PBE0-D3(BJ)//ωB97X-D3(BJ) predicts that the gas-phase dissociative ionization e⁻ + Ge(OH)(iPr-amd) → Ge(iPr-amd)⁺ + OH + 2 e⁻ (iPr-amd: N,N'-diisopropylacetamidinato) (remark: not checked against measurements) has a thermochemical threshold energy at 0 K of 9.55 eV.

RPBE+D4 predicts that Al at the coincidence interface of Cu(111) with two sheets of 2H-MoS2 (A = 1.04 nm² per solute, coincidence lattice of 19:12 surface meshes, azimuthal rotation 6.6°, MoS₂ strained by -0.2% and -0.2%) (remark: the same calculation in r2SCAN missed its lab check; an idealized interface, with no sites tried inside the MoS2; includes a transfer of charge that parted faces wouldn't have) has a Rice-Wang change in the work of separation per solute atom (negative if embrittling) (solute on the MoS2 fracture surface) of 2.63 eV.

rev-vdW-DF2//r2SCAN+rVV10 gives the etch reaction 1/2 Al2O3(s) + 3 CH3SH(g) → Al(SCH3)3(g) + 1.5 H2O(g) of bulk Al2O3 [R-3c] (remark: only r2SCAN+rVV10 has a lab check's verdict) an overall reaction energy per atom removed of 2.87 eV.

TASK gives In interstitial near the amorphous HfO₂/amorphous In₃GaZn₂O₈ interface (5.3 Å into the amorphous HfO2 from interface 1, bonded to 6 O at charge +3, bonded to 1 Hf + 4 O at charge +1) (remark: one site in one model; includes a wider rearrangement of the stack; the defect moves or rebonds away from this site; not converged with the cell's size; its depth differs with its charge; the same calculation in HSE06 missed its lab check) an effective correlation energy U (charge +2) of -1.08 eV.

RPBE//r2SCAN+rVV10 gives the reaction O-H* + O-Fe(C5H5)* → (O)2Fe* + CpH (later ligand exchange; following O-H* + FeCp2 → O-Fe(C5H5)* + CpH; the grafted Fe is bonded to one O and one OH of the surface) on amorphous SiO2 with 4.1 OH per nm² (1.45 nm² cell) (remark: not checked against measurements; may be largely strain; one patch of a glass that a learned potential made) a reaction energy (to the separated products) of 0.67 eV.

DD-r2SCAN gives a pair made of an arsenic substitutional and an arsenic substitutional (AsSi–AsSi) in silicon (spin magnetic moments of 0 and 1 μB in charge states +2 and +1, respectively) (remark: the pair isn't bound at some charges; from an extrapolated curve; such barriers missed their lab check, and real ones can be far lower) a classical capture barrier from the configuration-coordinate curves (electron capture at charge +2) of 0.73 eV.

rev-vdW-DF2 predicts that the reaction AlH(N(CH3)2)2* → AlH(N(CH3)2)* + N(CH3)2* on Al/Cu-terminated θ-CuAl2(101) (remark: this method missed its lab check) has an activation barrier from the adsorbed reactant of 0.56 eV and an energy of the transition state relative to the gas-phase reactant of -1.78 eV.

LAK on r2SCAN geometries gives a Ga atom (bonded to 5 O; 3.95 Å from the defect) at an O vacancy (charge 0; the missing O was bonded to 2 Ga and 1 Zn; nearest metals Ga at 1.4 Å, Zn at 1.7 Å, Ga at 1.8 Å, Zn at 3.3 Å and Ga at 3.5 Å) in non-crystalline Ga-Zn oxide of metal composition Ga:Zn = 2:1 (remark: such values missed their lab check; a learned potential made the glass) a quadrupole coupling C_Q of ⁷¹Ga of -8.3 MHz.